Computed values

free-standing (001) slab of polar orthorhombic (Pca21) ZrO2 with 8 cation layers, polar axis c, bare, faces named by its polarization as cut by r2SCAN on r2SCAN+rVV10 geometries (remark: not checked against measurements; the film left that phase as it relaxed, and what it became depends on the search) -> surface excess energy per unit area relative to the parent crystal, averaged over both sides 1.506 J/m^2, energy measured from that of the bulk P21/c monoclinic structure 363.5 meV per cation, vacuum-level shift on going from the negatively to the positively polarised face -0.04 eV
a free-standing (001) film of 2 cation layers cut from polar orthorhombic (Pca21) HfO2, polar axis c, in-plane lattice relaxed, with areas as cut, bare, faces named by its polarization as cut by LDA on r2SCAN+rVV10 geometries (remark: not checked against measurements; the film left that phase as it relaxed, and what it became depends on the search) -> surface excess energy per unit area relative to the parent crystal, averaged over both sides 1.023 J/m^2, energy measured from that of the bulk P21/c monoclinic structure 885.1 meV per cation, vacuum-level shift on going from the negatively to the positively polarised face 0.00 eV
free-standing (111) slab of polar orthorhombic (Pca21) Hf0.5Zr0.5O2 with 5 cation layers, polar axis c, Hf and Zr in alternate planes, with 4 × (O replaced by 2 F) on each face per 45 Å² cell by r2SCAN on r2SCAN+rVV10 geometries (remark: not checked against measurements; includes the effect of the field from its faces' net charge) -> slab excess energy over the bulk crystal and isolated HF and H2O at 0 K, divided by the combined area of both faces -0.987 J/m^2, E_rel w.r.t. bulk monoclinic P21/c, HF(g) and H2O(g) at 0 K -225.0 meV per cation, reaction energy relative to the bare film per O replaced by 2 F, consuming HF and releasing H2O (negative if favorable) -1.700 eV